compound  space group  case  theory  result
Ti5AlSb2(101) surface  I4/mcm  4.6 Å film  vdW-DF-cx  density of states N(E) averaged over approximately E_F ± 0.2 eV 1.479 states/eV per atom
Zr2TiN(010) surface  Immm  6.1 Å film  vdW-DF-C09  density of states N(E) averaged over approximately E_F ± 0.2 eV 0.792 states/eV per atom
Hf4BiAsP2  P-6m2  (11-20) surface, 5.6 Å film  DFT (r2SCAN)  density of states N(E) averaged over approximately E_F ± 0.2 eV 0.331 states/eV per atom
Ti2MoAl  -  film with its surfaces parallel to the (110) planes, about 14 Å thick, with W for the outermost Ti  mBEEF  density of states N(E) averaged over approximately E_F ± 0.2 eV 0.636 states/eV per atom
Zr3CoGe2(001) surface  Pnma  15.6 Å film  DFT (LDA)  density of states N(E) averaged over approximately E_F ± 0.2 eV 0.832 states/eV per atom
NaFeH3  P63/mmc  -  DFT (r2SCAN)  density of states N(E) averaged over approximately E_F ± 0.2 eV 0.327 states/eV per atom; spin polarization around the Fermi energy -55.73 %; highest spin magnetic moment among all atomic sites 2.093 Bohr magnetons
MgLa2Cu2(101) surface  P4/mbm  5.2 Å film  DFT (r2SCAN)  density of states N(E) averaged over approximately E_F ± 0.2 eV 1.101 states/eV per atom
dicopper tin trisulfide(010) surface  Imm2  17.1 Å film  DFT (LDA)  density of states N(E) averaged over approximately E_F ± 0.2 eV 0.047 states/eV per atom
Mg2Y2Cu  Ibam  (010) surface, 13.5 Å film  DFT (r2SCAN)  density of states N(E) averaged over approximately E_F ± 0.2 eV 0.898 states/eV per atom
V4Cr2Mn3  P-3m1  -  DFT (r2SCAN)  density of states N(E) averaged over approximately E_F ± 0.2 eV 0.512 states/eV per atom
Zr2ZnAl(100) surface  I4/mmm  8.6 Å film  r2SCAN+SOC  density of states N(E) averaged over approximately E_F ± 0.2 eV 0.908 states/eV per atom
BaCa3Pd(10-10) surface  P63/mmc  14.1 Å film  vdW-DF2  density of states N(E) averaged over approximately E_F ± 0.2 eV 0.940 states/eV per atom
Fe4Rh5Cu  P4/mmm  -  hybrid DFT (HSE06)  density of states N(E) averaged over approximately E_F ± 0.2 eV 0.157 states/eV per atom; spin polarization around the Fermi energy -5.91 %; highest spin magnetic moment among all atomic sites 3.721 Bohr magnetons
ZrTa5Ru6(001) surface  P2/m  20.4 Å film  DFT (r2SCAN)  density of states N(E) averaged over approximately E_F ± 0.2 eV 0.644 states/eV per atom
VIr2(001) surface  I41/amd  5.8 Å film  DFT-PBEsol  density of states N(E) averaged over approximately E_F ± 0.2 eV 1.316 states/eV per atom; highest spin magnetic moment among all atomic sites 0.000 Bohr magnetons
LaIrZn  P-6m2  -  DFT-PBEsol  density of states N(E) averaged over approximately E_F ± 0.2 eV 0.462 states/eV per atom; average Fermi velocity 4.219 10⁵ m/s; elastic stiffness coefficient c11 144.3 GPa; elastic stiffness coefficient c12 149.3 GPa; elastic stiffness coefficient c13 67.21 GPa; elastic stiffness coefficient c33 110.1 GPa